According to r²SCAN+rVV10 on rescaled rev-vdW-DF2 geometries, the Cu(110) slab with a single Mg-for-Cu substitution at 3.7 Å depth (remark: the same calculation in rev-vdW-DF2 missed its lab check on pure metals) has a Mg-for-Cu substitution energy vs. solid magnesium and copper of 0.09 eV.
At the harmonic transition-state theory on optB88-vdW//rev-vdW-DF2 level, the reaction Ti(N(CH3)2)2(C2H5)Cl* → Ti(N(CH3)2)2Cl* + C2H5* on Al-terminated γ-TiAl(110) (remark: the same calculation in rev-vdW-DF2 missed its lab check on barriers) shows a log10 of the forward rate constant in s⁻¹ at 200 °C of 7.5, a log10 of the forward rate constant in s⁻¹ at 300 °C of 8.6, a log10 of the forward rate constant in s⁻¹ at 400 °C of 9.4 and a 300 °C reverse rate constant per site at unit coverages, log10(k/s⁻¹) of 4.9.